DFT results

r²SCAN run on NiRh₃B₂ (No. 72) finished: g(EF) = 0.58 per eV per atom
r²SCAN run on La₂PtSi₂ (No. 12) finished: g(EF) = 0.59 per eV per atom
r²SCAN run on Ba2Pd4Ga3Sn (P-4m2) finished: g(EF) = 0.50 per eV per atom
r2SCAN+U run on Pu₇PBr₁₂ (No. 148) finished: g(EF) = 0.80 per eV per atom
r²SCAN run on Fe₂Co₂Ni₃ (No. 12) finished: g(EF) = 0.88 per eV per atom
r²SCAN run on Y₂Cu₂Sb (No. 127) finished: g(EF) = 0.54 per eV per atom
r²SCAN run on Bi₂CuSnS₅ (No. 36) finished: g(EF) = 0.34 per eV per atom
r²SCAN run on Ca₂Ir₂Cu (No. 71) finished: g(EF) = 0.34 per eV per atom
r²SCAN run on Nb₂Mn₃Ga (No. 5) finished: g(EF) = 0.76 per eV per atom
r²SCAN run on Zr₄MoZn₃ (No. 123) finished: g(EF) = 0.61 per eV per atom
r²SCAN run on PuTcB₄ (No. 55) finished: g(EF) = 0.52 per eV per atom
r²SCAN run on Sr₄Nb₅O₁₅ (No. 12) finished: g(EF) = 0.21 per eV per atom
r²SCAN run on Sc₂Rh₃In (No. 164) finished: g(EF) = 0.19 per eV per atom
r²SCAN run on MnZn₆ (No. 166) finished: g(EF) = 0.26 per eV per atom
r²SCAN run on Nb2MnRu (P4/mmm) finished: g(EF) = 0.53 per eV per atom
r²SCAN run on SrPdCuSbAs (No. 129) finished: g(EF) = 0.28 per eV per atom